Q: What does PET-OMat-S (machine-learned potential) give for tetragonal MgCd2HgS4 (I-42m) ((001) plane strained biaxially by +0.5%)?
A: The energy relative to the unstrained cell is 0.193 meV/atom and the mean in-plane stress, positive in tension is 0.241 GPa.

Task: estimate the MACE-MPA-0 (machine-learned potential) result for hexagonal AlSb (aluminum antimonide) (P6_3/mmc) ((0001) plane strained biaxially by -1%).
Answer: energy relative to the unstrained cell 0.749 meV/atom and mean in-plane stress, positive in tension -0.513 GPa

Q: What does MS0 give for tetragonal ordered In0.5Al0.5Sb (P-4m2) ((001) plane strained biaxially by +0.8%)?
A: The energy relative to the unstrained cell is 0.907 meV/atom and the mean in-plane stress, positive in tension is 0.561 GPa.

Task: estimate the MACE-MPA-0+D3(BJ) (machine-learned potential) result for monoclinic InSbSeTe2 (C2/m) (uniaxially strained by +3% along [010]).
Answer: energy relative to the unstrained cell 3.416 meV/atom and uniaxial stress, positive in tension 1.215 GPa

Q: What does PET-OMat-S (machine-learned potential) give for Y6Zn3AlGa2 (Immm) (+3.6% uniaxial strain along [001], other dimensions held)?
A: The energy relative to the unstrained cell is 10.59 meV/atom and the uniaxial stress, positive in tension is 3.938 GPa.

Task: estimate the SCAN result for rock-salt MgSe (Fm-3m) (+1.5% biaxial strain in the (110) plane).
Answer: energy relative to the unstrained cell 3.936 meV/atom and mean in-plane stress, positive in tension 2.100 GPa

Q: What does PET-OMat-S (machine-learned potential) give for rhombohedral Ir4Ni (R-3m) ((0001) plane strained biaxially by -3%, remaining dimensions unchanged)?
A: The energy relative to the unstrained cell is 66.56 meV/atom and the mean in-plane stress, positive in tension is -28.05 GPa.

Q: What does r2SCAN give for cubic Mg2SiO4 (magnesium orthosilicate) (Fd-3m) ((110) plane strained biaxially by +3%, remaining dimensions unchanged)?
A: The energy relative to the unstrained cell is 23.04 meV/atom and the mean in-plane stress, positive in tension is 12.30 GPa.

Task: estimate the GFN1-xTB (tight binding) result for orthorhombic Ga3AlP2As2 (Fmm2) (sheared by +1.8% between the [010] and [001] axes).
Answer: energy relative to the unstrained cell 0.917 meV/atom and shear stress 0.729 GPa

Q: What does WC give for cubic RbMgCl3 (rubidium magnesium chloride) (Pm-3m) ((110) plane strained biaxially by +0.5%)?
A: The energy relative to the unstrained cell is 0.267 meV/atom and the mean in-plane stress, positive in tension is 0.317 GPa.

Task: estimate the r2SCAN result for trigonal MgAs2O6 (P-31m) (uniaxially strained by -0.8% along [11-20]).
Answer: energy relative to the unstrained cell 0.648 meV/atom and uniaxial stress, positive in tension -2.608 GPa

Task: estimate the PET-OMat-S+D3(BJ) (machine-learned potential) result for BeMg3SeTeS2 (Cm) (+0.8% uniaxial strain along [010]).
Answer: energy relative to the unstrained cell 0.261 meV/atom and uniaxial stress, positive in tension 0.454 GPa

Task: estimate the PET-OMat-S (machine-learned potential) result for orthorhombic MgZn2SeTe2 (Imm2) (sheared by +4.5% between the [100] and [010] axes).
Answer: energy relative to the unstrained cell 2.225 meV/atom and shear stress 0.547 GPa

Task: estimate the r2SCAN result for orthorhombic InGa3PSb2As (Pmm2) (uniaxially strained by -1% along [001]).
Answer: energy relative to the unstrained cell 0.562 meV/atom and uniaxial stress, positive in tension -0.675 GPa

Task: estimate the SevenNet-l3i5+D3(BJ) (machine-learned potential) result for Sn3S2Se4 (P3m1) (+1% uniaxial strain along [0001]).
Answer: energy relative to the unstrained cell 0.165 meV/atom and uniaxial stress, positive in tension 0.210 GPa

Task: estimate the r2SCAN result for triclinic CsKSb2SSe3 (P1) ((001) plane strained biaxially by -0.75%).
Answer: energy relative to the unstrained cell 0.257 meV/atom and mean in-plane stress, positive in tension -0.150 GPa

Q: What does PBEsol give for rhombohedral Al4C3 (R-3m) (+3.38% shear strain between [1-100] and [0001])?
A: The energy relative to the unstrained cell is 4.328 meV/atom and the shear stress is 3.588 GPa.

Q: What does r2SCAN give for tetragonal PtS (platinum(II) sulfide) (P4_2/m) (uniaxially strained by -1.5% along [110])?
A: The energy relative to the unstrained cell is 1.914 meV/atom and the uniaxial stress, positive in tension is -2.356 GPa.

Q: What does MS-PBEl give for cubic Si4C3Ge (P-43m) ((001) plane strained biaxially by -3%)?
A: The energy relative to the unstrained cell is 22.85 meV/atom and the mean in-plane stress, positive in tension is -9.946 GPa.

Task: estimate the rev-vdW-DF2 result for monoclinic In4Sn (C2/m) ((001) plane strained biaxially by +1.5%) (remark: doubtful).
Answer: energy relative to the unstrained cell 2.749 meV/atom

Task: estimate the PBEsol result for rhombohedral KNaBa2Br6 (R3) ((0001) plane strained biaxially by +1.5%, remaining dimensions unchanged).
Answer: energy relative to the unstrained cell 1.962 meV/atom and mean in-plane stress, positive in tension 0.529 GPa

Task: estimate the EAM (force field) result for orthorhombic Ta2AlCo5 (C222) (uniaxially strained by -1.2% along [100]).
Answer: energy relative to the unstrained cell 1.310 meV/atom and uniaxial stress, positive in tension -2.702 GPa

Q: What does PET-OMat-S (machine-learned potential) give for wurtzite indium nitride (sheared by +4.5% between the [1-100] and [0001] axes)?
A: The energy relative to the unstrained cell is 5.177 meV/atom and the shear stress is 2.244 GPa.

Q: What does rev-vdW-DF2 give for monoclinic Sb4Se4TeS (P2/m) ((001) plane strained biaxially by -1.5%)?
A: The energy relative to the unstrained cell is 3.333 meV/atom and the mean in-plane stress, positive in tension is -1.260 GPa.